1. diffusion of H along the Ir(111)–β-Si<sub>3</sub>N<sub>4</sub>(0001) coincidence boundary, periodic interface cell with 25:3 surface cells, 30° between the lattices, Si<sub>3</sub>N<sub>4</sub> strain 3.2% × 3.2%: GGA-PBEsol (remark: the same calculation in r2SCAN missed its lab check; an idealized interface; some host atoms leave their sites in the lowest form) segregation energy from the Ir lattice interior, most stable bulk site as reference (negative = stable segregation) -1.84 eV
2. O interstitial at the asymmetric Σ27 (1 -4 1)/(-11 -4 5) grain boundary in fcc Ir (35.4° misorientation), number 64 of 123 candidate sites, most stable first, ranked by a machine-learned force field, solute areal density 1.06 nm⁻²: RPBE (remark: not checked against measurements) solute energy relative to that at its most favourable site in bulk Ir (negative values indicate a segregation tendency) -0.36 eV
3. Pd transport along the coincidence interface of Ir(111) with SiO<sub>2</sub>(0001) (α-quartz, O-terminated), periodic interface cell with 13:4 surface cells, 13.9° between the lattices, SiO<sub>2</sub> strain -0.4% × -0.4%: GGA-PBEsol (remark: the same calculation in r2SCAN missed its lab check; an idealized interface) segregation energy from the Ir lattice interior, most stable bulk site as reference (negative = stable segregation) -0.88 eV
4. interfacial diffusion of Ge along the Ti-terminated Ir(111)–TiN(111) coincidence boundary, periodic interface cell with 16:13 surface cells, 13.9° between the lattices, TiN strain 0.8% × 0.8%: r²SCAN (remark: this method missed its lab check; an idealized interface; metastable, as the host can rebuild around the defect) segregation energy from the Ir lattice interior, most stable bulk site as reference (negative = stable segregation) -0.24 eV